Calculations on a free-standing 2D crystal of trigonal Al1 Ga1 S1 Se1 (space group #164) (2 layers) with HSE06+BSE yield an E$_{b}$^exc of the direct-exciton ground state of 0.406 eV.

With PBEsol, we obtain for tetragonal Ir5 P1 Zr1 (space group #123) a density of states within about 0.4 eV of the Fermi energy of 0.588 states/eV per atom.

With HSE06, we obtain for the monoclinic Ni1 S4 Zr2(0 1 0) surface (space group #8) (7.3 Å film) a conduction band minimum below the vacuum level of 3.92 eV.

With PBEsol, we obtain for monoclinic Mg1 N6 Ti5 (space group #12) a density of states within about 0.4 eV of the Fermi energy of 0.307 states/eV per atom.

Calculations on a (100) film of Pd2Au2Bi (about 14 Å thick (on the ordered crystal's own axes)) with WC yield an electron work function of 4.81 eV.

Calculations on Mo2RhNi (space group P4/mmm) with HSE06 yield a theoretical band-gap energy of 0.00 eV.

With TASK, we obtain for the monoclinic Al2 Ge2 O7(0 1 0) surface (space group #14) (9.6 Å film) an ionization energy of 8.12 eV.

With r²SCAN, we obtain for orthorhombic Nb1 Ni2 Ta1 (space group #74) a shear sound speed (polycrystalline) of 2.644 km/s and an elastic-constant Debye temperature T$_{D}$ of 363.8 K.

Calculations on a free-standing 2D crystal of orthorhombic Si1 Te1 (space group #36) (1 layer) with r2SCAN+D3(BJ) yield a cleavage energy of 0.31 J/m².

With PBEsol, we obtain for monoclinic Co4 Fe1 Ni8 (space group #12) a ΔE$_{f}$ of -0.01 eV atom⁻¹.

Calculations on the rhombohedral Au(0001) surface (space group #166) (21.4 Å film) with r2SCAN+SOC yield an E$_{surf}$ of 0.90 J/m². Experiment gives Au (Fm-3m) a mean surface energy of 1.41 J/m² (at melting point, in vacuum, zero creep).

With PBEsol, we obtain for the rhombohedral Ge1 Se1 Sn1 Te1(11-20) surface (space group #160) (8.4 Å film) an E$_{surf}$ of 0.32 J/m².